tetragonal Co₂IrPd (space group P4/mmm) | r²SCAN | formation energy from the elements: 0.06 eV/atom
monoclinic Ca₂SiS₈O₂₈ (space group P2₁/c) | r²SCAN | formation energy from the elements: -1.71 eV/atom
monoclinic KLi₄AlO₄ (space group P2₁/c) | r²SCAN | formation energy from the elements: -2.32 eV/atom
tetragonal LuZn₁₂ (space group I4/mmm) | r²SCAN | formation energy from the elements: -0.18 eV/atom